Simulation summary

Ag on Ge's site in diamond-cubic Ge in Fd-3m (at the measured lattice, charge -2, spin 1/2, about Cs symmetry, nucleus: Ag with 4 Ge at 2.43 to 2.48 Å, part of the defect, 2.48 Å from the atom with the most spin) was studied in PBEsol on HSE06 geometries (remark: transition-metal guests' couplings missed their lab check; probably depends on the cell's size; sensitive to the k-mesh; rough, as it's sensitive to the k-mesh; the orbital term is left out, and may be large), where its a_iso(¹⁰⁷Ag) equals 1.57 MHz and its silver-107 anisotropic hyperfine interaction parameter b (with A∥ = a + 2b) equals -9.94 MHz. A silver–lithium defect pair (Ag_Zn–Li_i) in wurtzite zinc(II) oxide in P6_3mc, no. 186 (charge +1, spin 1/2, about Cs symmetry, nucleus: Ag with 4 O at 2.03 to 2.38 Å and 1 Li at 2.60 Å, part of the defect and with the most spin) was studied in r2SCAN on HSE06 geometries (remark: transition-metal guests' couplings missed their lab check; the orbital term is left out, and may be large), where its a_iso(¹⁰⁷Ag) equals -64.8 MHz and its silver-107 anisotropic hyperfine interaction parameter b (with A∥ = a + 2b) equals -21.6 MHz.